First-principles data

compound & system & theory & remark & result \\
\hline
gaseous Zr(NMe2)⁺ & rearranged, cation of: (dimethylamido)zirconium & ωB97M-V//ωB97X-D3(BJ) & - & multiplicity of the electronic ground state 3 \\
gaseous CoCl2(NH2) & name: amidodichlorocobalt & ωB97M-V//ωB97X-D3(BJ) & - & multiplicity of the electronic ground state 5 \\
gaseous WClBr & name: bromochlorotungsten & ωB97M-V//ωB97X-D3(BJ) & a ground state's spin is unsure & multiplicity of the electronic ground state 5 \\
gaseous HfCl(NMe2)⁻ & anion of: chloro(dimethylamido)hafnium & ωB97M-V//ωB97X-D3(BJ) & - & multiplicity of the electronic ground state 2 \\
gaseous Bi(OH) & - & ωB97M-V//PBE0-D3(BJ) & - & ground-state spin multiplicity (2S+1) 3 \\
gaseous Co(acac)2 & name: bis(acetylacetonato)cobalt & ωB97M-V//ωB97X-D3(BJ) & - & multiplicity of the electronic ground state 4 \\
gaseous RuCl(CO)4 & name: tetracarbonylchlororuthenium & ωB97M-V//ωB97X-D3(BJ) & - & multiplicity of the electronic ground state 2 \\
gaseous Au(C2H4)⁺ & cation of: (ethylene)gold & ωB97M-V//ωB97X-D3(BJ) & - & multiplicity of the electronic ground state 1 \\